Computed values

formula  symmetry  system  method  remark  result
aluminium nitride  -  Re substitutional on Al, net spin moment: 1 μB for charge +3, 2 μB for charge +2  HISS  such values missed their lab check  emission width at 0 K (electron capture at charge +3) 0.58 eV
monoclinic HfO2  P21/c  Ca on Hf's site next to interstitial F, net spin 1 μB at charge -2 and 0 μB at charge -3, in a metastable form at charge -3  DD-r2SCAN  one charge is never the lowest (negative U); the host also self-traps holes; such values missed their lab check  emission width at 0 K (hole capture at charge -3) 0.55 eV
elemental silicon  -  C interstitial defect, net spin moment: 1 μB for charge +1, 0 μB for charge 0  DD-r2SCAN  such values missed their lab check  emission width at 0 K (electron capture at charge +1) 0.14 eV; emission width at 0 K (hole capture at charge 0) 0.14 eV
indium gallium zinc oxide  P2/m, No. 10  N–Sn complex (N(O)–Sn(In)), with cation ordering, the In site having 6 O at 2.19 Å on average and the O site 1 Ga + 3 In at 2.15 Å on average, spin moment 1 μB at charge +1 and 0 μB at charge 0  HISS  the pair isn't bound at some charges; such values missed their lab check  emission width at 0 K (electron capture at charge +1) 0.52 eV
monoclinic zirconium(IV) oxide  P2₁/c, No. 14  As substitutional on O, O site, CN = 3 (Zr), d_avg = 2.09 Å, M = 1 μB (q = +2), 0 μB (q = +1)  HISS  it has rearranged away from the named sites; one charge is never the lowest (negative U); the host also self-traps holes; such values missed their lab check  emission width at 0 K (hole capture at charge +1) 0.41 eV
4H-carborundum  P6₃mc, No. 186  C–Cl complex (C(Si)–Cl(C)), C on h and Si on k, m = 1 μB at charge +2, m = 0 μB at charge +1, q = +2 in a metastable configuration  HISS  such values missed their lab check  emission width at 0 K (electron capture at charge +2) 0.37 eV; emission width at 0 K (hole capture at charge +1) 0.62 eV
ordered Hf₀.₅Zr₀.₅O₂  Pc, No. 7  C substitutional on O, 2Hf+2Zr-coordinated O site (mean 2.19 Å), net spin polarization 1 μB in the +3 charge state and 0 μB in the +2 charge state  HISS  it has rearranged away from the named sites; such values missed their lab check  emission width at 0 K (electron capture at charge +3) 0.52 eV
alpha-aluminum(III) oxide  R3̄c, No. 167  Y–vacancy complex (Y(Al)–V(O)), net spin moment: 0 μB for charge 0, 1 μB for charge -1  r²SCAN  such values missed their lab check  emission width at 0 K (hole capture at charge -1) 0.66 eV
gallium mononitride  -  S–H complex (S(N)–Hᵢ), spin magnetic moments of 1 and 0 μB in charge states +1 and 0, respectively, metastable in charge state +1  HISS  one charge is never the lowest (negative U); the pair isn't bound at some charges; such values missed their lab check  emission width at 0 K (electron capture at charge +1) 0.62 eV; emission width at 0 K (hole capture at charge 0) 0.47 eV
carbon  Fd3̄m, No. 227  Rh on a lattice site, net spin moment: 0 μB for charge +1, 1 μB for charge 0  HISS  such values missed their lab check  emission width at 0 K (electron capture at charge +1) 0.25 eV; emission width at 0 K (hole capture at charge 0) 0.26 eV
β-Ga2O3  C2/m  N on O's site next to a vacancy of Ga, on the Ga site with 4 O neighbours at a mean 1.84 Å and the O site with 3 Ga neighbours at a mean 1.87 Å, net spin 2 μB at charge 0 and 1 μB at charge -1  DD-r2SCAN  one charge is never the lowest (negative U); the host also self-traps holes; such values missed their lab check  emission width at 0 K (hole capture at charge -1) 0.55 eV
cubic Y2O3  Ia-3  Zr on Y's site, on the Y site with 6 O neighbours at a mean 2.28 Å, net spin 1 μB at charge 0 and 0 μB at charge -1, in a metastable form at charge 0  r²SCAN  the host also self-traps holes; such values missed their lab check  emission width at 0 K (hole capture at charge -1) 0.49 eV
beta-trisilicon tetranitride  P6₃/m, No. 176  O–vacancy complex (O(N)–V(N)), first N site 3-coordinate by Si, mean 1.73 Å, second N site 3-coordinate by Si, mean 1.74 Å, spin-only moments 0 μB (charge +2) and 1 μB (charge +1), charge +1 in a higher-lying local minimum  r²SCAN  one charge is never the lowest (negative U); the pair isn't bound at some charges; such values missed their lab check  emission width at 0 K (electron capture at charge +2) 0.54 eV; emission width at 0 K (hole capture at charge +1) 0.55 eV
zircon (ZrSiO₄)  -  La substitutional on Zr, net spin moment: 1 μB for charge 0, 0 μB for charge -1  DD-r2SCAN  such values missed their lab check  emission width at 0 K (electron capture at charge 0) 0.68 eV
rutile tin(IV) oxide  P4₂/mnm, No. 136  Ni substitutional on Sn, spin magnetic moments of 0 and 1 μB in charge states 0 and -1, respectively, metastable in charge state -1  HISS  a lower electronic state was found; such values missed their lab check  emission width at 0 K (electron capture at charge 0) 0.57 eV